Calculations on a freestanding ZrO2 membrane with (001) faces and 3 cation layers, derived from the polar oIII polymorph (Pca2_1) (polar axis c, with 1 × (F⁻ added on the positive face and O replaced by F on the negative face) per 27 Å² cell) with r2SCAN+rVV10 (remark: not checked against measurements) yield a ⟨d_bond⟩ in cation layer 1 from the P+ face of 2.078 angstrom, a ⟨d_bond⟩ in cation layer 2 from the P+ face of 2.158 angstrom and a ⟨d_bond⟩ in cation layer 3 from the P+ face of 2.103 angstrom. Calculations on a free-standing (111) film of 3 cation layers cut from polar orthorhombic (Pca21) HfO2 (polar axis c, bare) with r2SCAN+rVV10 (remark: not checked against measurements) yield a ⟨d_bond⟩ in cation layer 1 from the P+ face of 2.101 angstrom, a ⟨d_bond⟩ in cation layer 2 from the P+ face of 2.123 angstrom and a ⟨d_bond⟩ in cation layer 3 from the P+ face of 2.107 angstrom. With r2SCAN+rVV10, we obtain for a free-standing (100) slab of antipolar orthorhombic (Pbca) Hf0.5Zr0.5O2 with 12 cation layers (indexed on a 10.0 × 5.2 × 5.1 Å cell, Hf and Zr in alternate planes, bare) (remark: not checked against measurements) an average bond distance in metal layer 1 counting inward from the surface (mean of top and bottom) of 2.080 angstrom, an average bond distance in metal layer 2 counting inward from the surface (mean of top and bottom) of 2.137 angstrom, an average bond distance in metal layer 3 counting inward from the surface (mean of top and bottom) of 2.144 angstrom, an average bond distance in metal layer 4 counting inward from the surface (mean of top and bottom) of 2.141 angstrom, an average bond distance in metal layer 5 counting inward from the surface (mean of top and bottom) of 2.141 angstrom and an average bond distance in metal layer 6 counting inward from the surface (mean of top and bottom) of 2.141 angstrom.